DFT results

Rh4Pt5Zn (P4/mmm), (110) surface, 5.8 Å film by PBEsol -> density of states within about 0.2 eV of the Fermi level 1.585 states/eV per atom
ZnAu₂Y₃, (110) surface slab, thickness of about 13 Å, with substitution of the outermost Au by Cu by r2SCAN -> density of states within about 0.2 eV of the Fermi level 0.718 states/eV per atom
(110)-oriented InPd₂Zr surface (P4/mmm, #123), 4.8 Å thick by vdW-DF3-opt2 -> density of states within about 0.2 eV of the Fermi level 0.901 states/eV per atom
(110)-oriented Al₂Zn₂Ca surface (P4/nmm, #129), 6.2 Å thick by r2SCAN (remark: doubtful) -> density of states within about 0.2 eV of the Fermi level 0.487 states/eV per atom
(11-20)-oriented TiZrAs₂ surface (P-3m1, #164), 3.7 Å thick by LDA -> density of states within about 0.2 eV of the Fermi level 0.639 states/eV per atom
IrAuSn4, (101) film, about 11 Å thick ({111} on the underlying cubic axes), with Pb for the outermost Sn by r2SCAN -> density of states within about 0.2 eV of the Fermi level 0.373 states/eV per atom
(110)-oriented half-Heusler PtYbSb surface, 9.2 Å thick by HSE06 -> density of states within about 0.2 eV of the Fermi level 0.515 states/eV per atom
IrFeTiHf (F-43m, #216) by MS-PBEl -> density of states within about 0.2 eV of the Fermi level 0.482 states/eV per atom, mean Fermi velocity 3.996 10⁵ m/s, spin polarisation near the Fermi level 48.55 %, largest spin moment on one atom 1.580 μB
(100)-oriented Ni₆SiS₂ surface (I4mm, #107), 5.2 Å thick by PBEsol -> density of states within about 0.2 eV of the Fermi level 0.853 states/eV per atom
(100)-oriented CuPtFe surface (Imm2, #44), 6.7 Å thick by AM05 -> density of states within about 0.2 eV of the Fermi level 0.707 states/eV per atom, spin polarisation near the Fermi level -48.22 %, largest spin moment on one atom 3.162 μB
tin ditelluride (SnTe₂) (R-3m, #166), freestanding sheet, 2 monolayers by SCAN+rVV10 -> density of states within about 0.2 eV of the Fermi level 0.435 states/eV per atom
(10-10)-oriented AuPd₂Pt surface (R-3m, #166), 8.0 Å thick by PBEsol -> density of states within about 0.2 eV of the Fermi level 1.499 states/eV per atom
(100)-oriented Rh₄Cr₃ surface (I4/mmm, #139), 6.6 Å thick by r2SCAN (remark: doubtful: the cells may be in different spin or electronic states, so their differences needn't come from the stated change) -> density of states within about 0.2 eV of the Fermi level 1.052 states/eV per atom
(10-10)-oriented Ag₃Pd₂Mg₃ surface (P-62m, #189), 6.3 Å thick by r²SCAN+SOC (remark: doubtful) -> density of states within about 0.2 eV of the Fermi level 0.320 states/eV per atom
CuHfGeSi (P4/nmm, #129) by TASK -> density of states within about 0.2 eV of the Fermi level 0.336 states/eV per atom
(010)-oriented Mo₄V surface (C2/m, #12), 4.4 Å thick by PBEsol -> density of states within about 0.2 eV of the Fermi level 1.192 states/eV per atom
(010)-oriented Pt₅Rh₆Ta surface (Cmmm, #65), 5.8 Å thick by PBEsol -> density of states within about 0.2 eV of the Fermi level 1.473 states/eV per atom
VGe2 (P6222), (11-20) surface, 8.7 Å film by BEEF-vdW (remark: doubtful) -> density of states within about 0.2 eV of the Fermi level 0.469 states/eV per atom
(100)-oriented InZn₂La₂ surface (P4/mbm, #127), 10.8 Å thick by PBEsol -> density of states within about 0.2 eV of the Fermi level 0.833 states/eV per atom
ThCr2Si2-type BaRu2As2 (I4/mmm) by r2SCAN -> density of states within about 0.2 eV of the Fermi level 0.342 states/eV per atom
Ta2W3 (R-3m) by PBEsol -> density of states within about 0.2 eV of the Fermi level 0.404 states/eV per atom
(010)-oriented Cu₂Ca₂Si surface (C2/c, #15), 11.0 Å thick by HISS -> density of states within about 0.2 eV of the Fermi level 0.291 states/eV per atom
(111)-oriented pyrite-type rhodium(IV) oxide surface, 8.3 Å thick by TM -> density of states within about 0.2 eV of the Fermi level 0.783 states/eV per atom
Sc2SbS (R-3m), (11-20) surface, 9.5 Å film by HSEsol+SOC -> density of states within about 0.2 eV of the Fermi level 0.361 states/eV per atom
ZnAu₂Mn, (110) surface slab, approximately 9 Å thick by r2SCAN -> density of states within about 0.2 eV of the Fermi level 0.388 states/eV per atom, spin polarisation near the Fermi level -6.05 %, largest spin moment on one atom 4.455 μB
TaMo4S10 (Cm), sheet, 1 layer by SG4 -> density of states within about 0.2 eV of the Fermi level 0.246 states/eV per atom
(110)-oriented RuY₂Ca surface (P4/mmm, #123), 7.2 Å thick by HISS -> density of states within about 0.2 eV of the Fermi level 0.873 states/eV per atom
(001)-oriented B1 thorium(IV) carbide surface, 5.3 Å thick by r²SCAN+SOC -> density of states within about 0.2 eV of the Fermi level 0.251 states/eV per atom
(010)-oriented In₂AgNi surface (Imm2, #44), 8.6 Å thick by r2SCAN (remark: doubtful: the cells may differ in a second way, such as a distortion that only some of them made, so their differences needn't come from the stated change) -> density of states within about 0.2 eV of the Fermi level 0.503 states/eV per atom
InZnCa (P-62m, #189) by r2SCAN -> density of states within about 0.2 eV of the Fermi level 0.532 states/eV per atom
MnS2 (P-3m1), sheet, 3 layers by rVV10 -> density of states within about 0.2 eV of the Fermi level 0.313 states/eV per atom, spin polarisation near the Fermi level -19.96 %, largest spin moment on one atom 2.861 μB, magnetocrystalline anisotropy (positive for an easy axis) -0.029 meV/atom, magnetocrystalline anisotropy per area of the film (positive for an easy axis) -0.423 mJ/m², orbital moment of the most magnetic element 0.001 μB
(110)-oriented AgPd₂Zr surface (P4/mmm, #123), 7.3 Å thick by HSE06 -> density of states within about 0.2 eV of the Fermi level 0.350 states/eV per atom